Q: What does r2SCAN meta-GGA give for Ba2LaW2N6 (I4/mmm)?
A: The net magnetization is 0.00 μ_B/atom.

Task: estimate the r2SCAN meta-GGA result for RbLaZr7O16 (R3).
Answer: net magnetization 0.00 μ_B/atom

Task: estimate the r²SCAN+rVV10 result for BaYAgTe3 (Cmcm).
Answer: net magnetization 0.00 μ_B/atom

Task: estimate the r²SCAN+rVV10 result for Mg3In7Te8 (R-3m).
Answer: net magnetization 0.00 μ_B/atom

Task: estimate the r2SCAN meta-GGA result for InNb8O14 (Pbam) (remark: the magnetic order is undecided).
Answer: net magnetization 0.04 μ_B/atom

Task: estimate the r²SCAN+rVV10 result for In3AsP2 (Cc).
Answer: net magnetization 0.00 μ_B/atom

Q: What does r2SCAN meta-GGA give for Sc2NiSi6 (Cmmm)?
A: The net magnetization is 0.00 μ_B/atom.

Task: estimate the r2SCAN meta-GGA result for Se4S (C2).
Answer: net magnetization 0.00 μ_B/atom